Simulation summary

When HfPd$_{8}$In$_{2}$ (space group C2/m) is calculated with r2SCAN, the interband ε$_{2}$ averaged over 800–2500 nm is 42. We ran r2SCAN on SrMnIrSi$_{2}$ (space group I$\bar{4}$m2) and found that its interband ε$_{2}$ averaged over 800–2500 nm is 22. When Ca2Ir4ZnAs3 (space group P-4m2) is calculated with r2SCAN, the interband ε$_{2}$ averaged over 800–2500 nm is 31. When CrRuO4 (space group Cmmm) is calculated with r2SCAN+U, the interband ε$_{2}$ averaged over 800–2500 nm is 7.1. When Zr$_{2}$CoRu (space group P4/mmm) is calculated with r2SCAN, the interband ε$_{2}$ averaged over 800–2500 nm is 18. We ran r2SCAN on Sc$_{6}$C$_{2}$SeS$_{3}$ (space group C2/m) and found that its interband ε$_{2}$ averaged over 800–2500 nm is 7.7. We ran r2SCAN+rVV10 on Y$_{6}$SnAs$_{2}$Te$_{3}$ (space group C2/m) and found that its interband ε$_{2}$ averaged over 800–2500 nm is 5.1. We ran r2SCAN on PdPt6Zn (space group P4/mmm) and found that its interband ε$_{2}$ averaged over 800–2500 nm is 61. We ran r2SCAN on BaAu$_{4}$Si$_{2}$ (space group Cmmm) and found that its interband ε$_{2}$ averaged over 800–2500 nm is 18. When MoPt9Cu2 (space group P4/mmm) is calculated with r2SCAN, the interband ε$_{2}$ averaged over 800–2500 nm is 77. We ran r2SCAN on Hf$_{6}$SnC (space group R$\bar{3}$) and found that its interband ε$_{2}$ averaged over 800–2500 nm is 32. We ran r2SCAN on BaGa$_{2}$AlGe (space group Imm2) and found that its interband ε$_{2}$ averaged over 800–2500 nm is 32. We ran r2SCAN on HfNbSn4 (space group I4/mcm) and found that its interband ε$_{2}$ averaged over 800–2500 nm is 33. We ran r2SCAN on TiPd4Cu5 (space group P-1) and found that its interband ε$_{2}$ averaged over 800–2500 nm is 42. When Zr$_{3}$Zn$_{2}$Al$_{4}$ (space group C2/m) is calculated with r2SCAN, the interband ε$_{2}$ averaged over 800–2500 nm is 21. We ran r2SCAN on LaRhIn (space group P$\bar{6}$2m) and found that its interband ε$_{2}$ averaged over 800–2500 nm is 39. We ran r2SCAN on Ti$_{4}$AgGa$_{5}$ (space group P4/mmm) and found that its interband ε$_{2}$ averaged over 800–2500 nm is 26. We ran r2SCAN on Pd$_{4}$Au$_{4}$Bi (space group I4/mmm) and found that its interband ε$_{2}$ averaged over 800–2500 nm is 51. We ran r2SCAN on Sr$_{3}$PdP$_{4}$ (space group Immm) and found that its interband ε$_{2}$ averaged over 800–2500 nm is 7.0. When Y$_{2}$Zn$_{2}$Si$_{3}$ (space group Cmcm) is calculated with r2SCAN, the interband ε$_{2}$ averaged over 800–2500 nm is 52. When Nd$_{3}$Pt$_{4}$ (space group R$\bar{3}$) is calculated with r2SCAN, the interband ε$_{2}$ averaged over 800–2500 nm is 35. We ran r2SCAN on SmGa (space group Cmcm) and found that its interband ε$_{2}$ averaged over 800–2500 nm is 23. When TiNbGe2Sb2 (space group P4mm) is calculated with r2SCAN, the interband ε$_{2}$ averaged over 800–2500 nm is 17. We ran r2SCAN on Sc$_{5}$CoZn$_{4}$ (space group P4/mmm) and found that its interband ε$_{2}$ averaged over 800–2500 nm is 14. We ran r2SCAN on Pd2Au3Al2 (space group C2/m) and found that its interband ε$_{2}$ averaged over 800–2500 nm is 30. We ran r2SCAN on HfRuC (space group P-62m) and found that its interband ε$_{2}$ averaged over 800–2500 nm is 14. We ran r2SCAN on Pd$_{2}$Cu$_{4}$Au$_{3}$ (space group C2/m) and found that its interband ε$_{2}$ averaged over 800–2500 nm is 15. When Sc3SbSe2 (space group C2/c) is calculated with r2SCAN, the interband ε$_{2}$ averaged over 800–2500 nm is 6.0. When NbMnPd$_{2}$ (space group P4/mmm) is calculated with r2SCAN, the interband ε$_{2}$ averaged over 800–2500 nm is 26. When HfPdAu (space group Cmmm) is calculated with r2SCAN, the interband ε$_{2}$ averaged over 800–2500 nm is 15. When NiIr (space group C2/m) is calculated with r2SCAN, the interband ε$_{2}$ averaged over 800–2500 nm is 94. When BaCuBiSb (space group P4/nmm) is calculated with r2SCAN+rVV10, the interband ε$_{2}$ averaged over 800–2500 nm is 7.0.